Computed values

| Compound | Symmetry | Case | Functional | Result |
|---|---|---|---|---|
| Ga2Al2PAs3 | Amm2 | on the lattice of Ga2Al2PSb3 | HSE06 | theoretical Eg 0.8 eV |
| Cs4RbCuO2Te | #123 | - | DD-r2SCANH+SOC | theoretical direct band gap 3.137 eV |